DFT results

| formula | symmetry | system | method | volume [Å³ per atom] |
|---|---|---|---|---|
| PtCuAl2 | P2/m | -3% (001) biaxial strain | MACE-MPA-0 (machine-learned potential) | 13.9 |